Simulation summary

Q: What does vdW-DF give for a sheet of GaSbSeTe2 (remark: doubtful)?
A: The electron affinity (EA) is 4.4 eV.

Task: estimate the GGA-PBE result for a sheet of Hf3SeS5.
Answer: electron affinity (EA) 5.1 eV

Task: estimate the HSE result for a sheet of GeSSe (on the lattice of SnSSe).
Answer: electron affinity (EA) 5.9 eV

Task: estimate the HSE result for a sheet of CrSBr.
Answer: electron affinity (EA) 5.3 eV

Q: What does HSE give for a sheet of ScGe2SbS5 (+2% uniaxial strain along the shortest lattice vector) (remark: doubtful)?
A: The electron affinity (EA) is 5.7 eV.

Q: What does LDA give for a sheet of In3GaSe3S (ε_biax = -1.5% in plane) (remark: doubtful)?
A: The electron affinity (EA) is 4.7 eV.

Q: What does GGA-PBEsol give for a sheet of MoS2?
A: The electron affinity (EA) is 4.1 eV.

Task: estimate the GGA-PBEsol result for a sheet of Ga2TeSe (+0.5% biaxial strain in its plane) (remark: doubtful).
Answer: electron affinity (EA) 4.2 eV

Q: What does PBE+SOC give for a sheet of AsSbSTe2 (remark: doubtful)?
A: The electron affinity (EA) is 4.8 eV.

Task: estimate the WC result for a sheet of GeS2 (+1.5% uniaxial strain in its plane, at right angles to a shortest lattice vector).
Answer: electron affinity (EA) 4.3 eV

Q: What does LAK give for a sheet of Pb2SSe (remark: doubtful)?
A: The electron affinity (EA) is 2.4 eV.

Task: estimate the LDA result for a sheet of SnSeS (ε_biax = +3% in plane).
Answer: electron affinity (EA) 5.6 eV

Q: What does PBE+D3(BJ) give for a sheet of GaTe?
A: The electron affinity (EA) is 3.8 eV.

Q: What does GGA-PBE give for a sheet of CdZnBr4 (on the lattice of CdZnCl4)?
A: The electron affinity (EA) is 3.4 eV.

Q: What does HSE06@PBE give for a sheet of HfZrSe4 (ε_biax = +1.6% in plane)?
A: The electron affinity (EA) is 4.6 eV.

Q: What does r²SCAN give for a sheet of BiSbSe3 (ε_biax = +2.4% in plane) (remark: doubtful)?
A: The electron affinity (EA) is 5.3 eV.

Q: What does r²SCAN give for a sheet of Bi3SbTe6 (ε_biax = -2.4% in plane)?
A: The electron affinity (EA) is 3.8 eV.

Q: What does GGA-PBE give for a sheet of Ga6Se5S (remark: doubtful)?
A: The electron affinity (EA) is 3.6 eV.

Q: What does rVV10 give for a sheet of HfS2 (constrained to the HfSe2 lattice)?
A: The electron affinity (EA) is 5.1 eV.

Q: What does GGA-PBEsol give for a sheet of GeS?
A: The electron affinity (EA) is 3.3 eV.

Q: What does LDA give for a sheet of ZrSe2?
A: The electron affinity (EA) is 5.4 eV.

Q: What does PBE+D3(BJ) give for a sheet of MgSnO2 (remark: doubtful)?
A: The electron affinity (EA) is 1.2 eV.

Task: estimate the GGA-PBE result for a sheet of W2S3Se (+4% biaxial strain in its plane) (remark: doubtful).
Answer: electron affinity (EA) 4.6 eV

Task: estimate the GGA-PBEsol result for a sheet of WSeTe (+0.5% uniaxial strain along the shortest lattice vector).
Answer: electron affinity (EA) 3.4 eV